First-principles data

We ran r²SCAN on Mg2Cr3VS8 in R-3m and found that its net magnetization is 0.48 T.

When Cu2AgF6 in #12 is calculated with r²SCAN, the net magnetization is 0.30 T and the Fermi-level spin polarization is -100 %.

When IrCa3Ba in #194 is calculated with r²SCAN, the net magnetization is 0.037 T and the Fermi-level spin polarization is 3 %.

When CuCo3Zr2 in #194 is calculated with r²SCAN, the net magnetization is 0.46 T and the Fermi-level spin polarization is -30 %.